Simulation summary

Task: estimate the r²SCAN result for Mn2Rh3Sb [P-3m1].
Answer: DOS within ~0.2 eV of EF 0.261 states/eV per atom, spin polarization around the Fermi energy 71.51 % and largest local spin magnetic moment μ_spin 3.987 μB

Task: estimate the r²SCAN result for SnCuSb [P3m1, no. 156] (remark: without LO-TO splitting).
Answer: highest-frequency Γ mode without LO–TO splitting 194 1/cm